With r²SCAN, we obtain for MnPtAu2 in P4/mmm (remark: not the ground state) a bulk modulus K of 170 GPa. Calculations on Pb4Hg4S7Se in P3m1 with r²SCAN yield a formation energy of -0.32 eV atom⁻¹.